* intermetallic Ta2Nb2Ru5 in Immm, orthorhombic: r²SCAN average volume per atom 15.5 Å3/atom
* tungsten ruthenium palladium silicide (W2RuPd2Si4) in P3m1, trigonal, in the W2RuNi2Si4 lattice: OFR2 D(E) averaged from about 0.2 eV below to about 0.2 eV above EF 0.412 states/eV per atom
* As4CdGe2Sn in P1, triclinic: PET-OMat-S (machine-learned potential) modulus of rigidity (Hill average) 16.28 GPa, isotropic Young's modulus in the Voigt–Reuss–Hill (VRH) scheme 42.62 GPa, ν_VRH 0.309, speed of sound (longitudinal, polycrystalline) 3.354 km s⁻¹, transverse elastic wave velocity in the polycrystal 1.763 km s⁻¹, elastic-constant Debye temperature TD 196.2 K
* tantalum tungsten silicide (TaW3Si8) in C2/m, monoclinic: r²SCAN D(E) averaged from about 0.4 eV below to about 0.4 eV above EF 0.197 states/eV per atom
* Sr2Pd3ZnGe4 in P-4m2, -0.5% uniaxial strain along [001]: HSE06 theoretical band-gap energy 0.00 eV
* lanthanum aluminum selenide (LaAlSe2) in Cm, monoclinic, pressure: 6 GPa: PBEsol E_onset (α = 10 μm⁻¹) 0.985 eV, optical reflectance for 589 nm light 50.02 %, refractive index at 589 nm 3.378, k (589 nm) 2.805, refractive index at 193 nm 1.854, k (193 nm) 2.435
* Mg2PbZnSe4 in Pm: PBEsol 50th-percentile optical transition energy 4.408 eV
* sodium lithium mercury telluride (NaLiHgTe2) in I-4m2, tetragonal: PBEsol formation enthalpy -0.61 eV atom⁻¹
* Nb4W2RuCu in R-3m: HISS average volume per atom 16.0 Å3/atom
* hafnium nickel oxide (Hf3NiO) in Cmcm, orthorhombic: PET-OMAD-S (machine-learned potential) compression modulus 160 GPa
* wurtzite-derived Mg2N3P: PBEsol+D3(BJ) (remark: doubtful: it includes the strain energy of another functional's geometry) formation enthalpy -1.11 eV atom⁻¹
* CNS2Y4 in P2/m, monoclinic, under biaxial strain of +0.8% in the (001) plane: PBEsol D(E) averaged from about 0.2 eV below to about 0.2 eV above EF 0.209 states/eV per atom, strain energy per atom 1.710 meV per atom, average of the two in-plane principal stresses (tension taken as positive) 1.926 GPa
* intermetallic Ta4ZrFe5 in P4/mmm, tetragonal, pressure: 6 GPa: HSE06 magnetic moment per atom 0.55 Bohr magnetons per atom
* BaAg2SnSSe3 in Cm: PBEsol optical reflectance for 589 nm light 31.08 %, refractive index at 589 nm 3.355, k (589 nm) 0.712, refractive index at 193 nm 1.613, k (193 nm) 2.013
* Ba2SrTi3O9 in Cm: SevenNet-l3i5 (machine-learned potential) average volume per atom 13.1 Å3/atom
* tantalum selenide (Ta2Se5) in Pmmn, orthorhombic: HISS theoretical smallest valence-to-conduction band gap at the same k-point 1.866 eV